crystal; space group; functional; average electron effective mass [m0]
BaZnInP2; R-3m; r2SCAN; 0.25
Ra2BiSbO6; Fm-3m; r2SCAN; 0.34
ScSeBr; P2_1/m; r2SCAN; 1.56
LiBO2; I-42d; r2SCAN; 0.54